Simulation summary

Crystal & Space group & Case & Functional & Remark & Result & expt. \\
\hline
YNi & - & (001) film, about 11 Å thick, with Cr for the outermost Ni & PBEsol & - & DOS near E$_{F}$ (about ±0.2 eV) 0.930 states/eV per atom; degree of spin polarisation around E$_{F}$ -11.60 %; largest on-site spin moment 3.386 μ_B & - \\
In & I4/mmm & (001) surface, 6.8 Å film & r2SCAN & doubtful: the k-mesh, or the interpolation on it, may be too coarse & DOS near E$_{F}$ (about ±0.2 eV) 0.414 states/eV per atom & - \\
CoNi & P-6m2 & - & PBEsol & - & DOS near E$_{F}$ (about ±0.2 eV) 1.002 states/eV per atom; mean Fermi velocity ⟨v$_{F}$⟩ 3.277 10⁵ m/s; degree of spin polarisation around E$_{F}$ -69.83 %; largest on-site spin moment 1.759 μ_B & CoNi (Fm-3m): ordered moment 1.8 μB (for Co, neutron diffraction) \\
rock-salt YAs & Fm-3m & (001) surface, 23.0 Å film & r2SCAN+rVV10 & - & DOS near E$_{F}$ (about ±0.2 eV) 0.057 states/eV per atom & - \\
MnFeCo(100) surface & No. 42 & 6.8 Å slab & PBEsol & doubtful & DOS near E$_{F}$ (about ±0.2 eV) 1.388 states/eV per atom; degree of spin polarisation around E$_{F}$ -3.27 %; largest on-site spin moment 3.673 μ_B & - \\
monteponite (CdO) & - & - & AM05 & doubtful & DOS near E$_{F}$ (about ±0.2 eV) 0.042 states/eV per atom & - \\
PtNiSi$_{2}$(100) surface & No. 31 & 5.2 Å slab & LDA & - & DOS near E$_{F}$ (about ±0.2 eV) 0.428 states/eV per atom & - \\
1T-Nb$_{2}$CS$_{2}$ & No. 164 & nanosheet, 1 monolayer & LDA & - & DOS near E$_{F}$ (about ±0.2 eV) 0.283 states/eV per atom & - \\